bare Cu(111), reaction Ru(dmpd)2 → C14H21Ru* + H* (by C-H scission; Ru(dmpd)2 = bis(2,4-dimethylpentadienyl)ruthenium), 1.48 nm² cell
functional: r²SCAN+rVV10
Bader charge of the reacting Cu atom at the transition state: 0.16 e
Bader charge of the reacting C atom at the transition state: -0.14 e
Bader charge of the reacting H atom at the transition state: -0.13 e